DFT results

At the band alignment (HSE06, as a correction to r²SCAN+rVV10) level, the (10-10) face of Al$_3$BC$_3$ in P6$_3$/mmc (against: water) (remark: the crystal distorts in a learned potential) shows a band-edge margin for hydrogen production at pH 7 with the HSE06 hybrid functional of 1.58 eV, a depth of the valence band edge below the water oxidation level at pH 7 with the HSE06 hybrid functional of -0.16 eV and a HSE06 limiting driving force for water splitting at pH 7 on the most stable surface of -0.16 eV.

According to HSE06 hybrid DFT, silicon telluride in P-3 has a cell volume per atom of 41.0 Å^3/atom.

At the r2SCAN meta-GGA level, the (001) face of NiFe$_2$AsTe$_2$ in P2$_1$/m shows a ΔE_OH* (r2SCAN) of 1.42 eV.

According to r²SCAN+rVV10, CsSe4S5 in P-1 has a shear modulus of 5 GPa and a Young's modulus E of 12 GPa.

According to PBE0, CaMnSiO5 in C2/c has a magnetic moment per atom of 0.00 μ_B/atom.

According to HSE06 hybrid DFT, KNa4CuP2 in R-3m has a theoretical minimum direct band gap of 1.62 eV.

At the r²SCAN+rVV10 level, the (100) face of zinc aluminum telluride in I-4 shows a surface energy of 0.56 J/m².

According to r2SCAN meta-GGA, ScMoO$_3$ in Pnma has a cell volume per atom of 11.1 Å^3/atom.